YPdGe (Imm2, orthorhombic) by r2SCAN → ΔHf -1.05 eV/atom